First-principles data

| crystal | symmetry | case | theory | remark | result | measured |
|---|---|---|---|---|---|---|
| hcp La | P63/mmc | (0001) surface, 14.9 Å film | PBEsol | - | E_surf 0.87 J m-2 | - |
| KLaTi2O6 | Cm | neutral vacancy on the O sublattice (site 2 of 4), 30-site supercell | PBE | - | greatest distance moved by any host atom 0.215 Å | - |
| ZrSiO4 | P2 | - | SCAN | doubtful: it includes the strain energy of another functional's geometry | E_f -3.28 eV/atom | ZrSiO4 (zircon, I41/amd): formation enthalpy = -2033.4 kJ/mol |
| AuAg3 | - | (0001)-oriented film, thickness ≈ 10 Å, Mg substituted for the outermost Ag | LDA | - | work function φ 3.99 eV | - |
| 15R-ZnS (11-20) surface | - | slab thickness = 3.8 Å | PBE+D3(BJ) | - | valence band maximum below the vacuum level 6.07 eV | ZnS (phase not stated): ionisation energy = 7.5 eV |
| VW | Cmmm | (100) surface, 10.8 Å film | PBE | - | mean nearest-neighbour (NN) spacing 2.590 Å; extent of the slab's atomic coordinates along the surface normal 9.000 Å; minimum nearest-neighbour distance 2.549 Å | - |
| LiBC5 | Amm2 | (010) surface, 7.6 Å film | RPBE | - | conduction band minimum below the vacuum level 4.53 eV | - |
| BiTaN2S | P-6m2 | Bi-site Pb, 1 of 6 replaced | LDA | doubtful: it includes the strain energy of another functional's geometry | substitution energy E_sub 0.17 eV | - |
| ordered AlP0.5As0.5 (11-20) surface | P3m1 | slab thickness = 9.9 Å | PBE+D3(BJ) | - | conduction band minimum below the vacuum level 3.89 eV | - |
| CoMgCr4O8 | F-43m | - | MS2 | not the ground state | largest on-site spin moment 2.861 μB | - |
| FeCo2Ni2 | C2/m | (100) surface, 10.6 Å film | PBE | - | work function φ 4.24 eV | - |
| NbW2Mo (010) surface | Imm2 | slab thickness = 6.8 Å | PBE | - | mean nearest-neighbour (NN) spacing 2.723 Å; extent of the slab's atomic coordinates along the surface normal 4.573 Å; minimum nearest-neighbour distance 2.689 Å | - |
| ordered PtGe0.5Si0.5 (010) surface | P21/m | slab thickness = 7.4 Å | PBE | - | mean nearest-neighbour (NN) spacing 2.421 Å; extent of the slab's atomic coordinates along the surface normal 5.928 Å; minimum nearest-neighbour distance 2.374 Å | - |
| B1 NaF | - | Na-site Co, 1 of 16 replaced | PBE | - | unit-cell parameter a 4.679 Å; mean dopant-site bond length (CN = 6) 2.306 Å; relative variation of the volume per atom -0.959 % | - |
| TlGaTe2 (101) surface | I4/mcm | slab thickness = 10.5 Å | HSE06@PBE | - | theoretical E_gap 0.94 eV | bulk TlGaTe2 (I4/mcm): band gap = 1.2 eV (indirect) |
| ZrS | - | (110)-oriented film, thickness ≈ 8 Å, O substituted for the outermost S | PBE | - | work function φ 2.74 eV | - |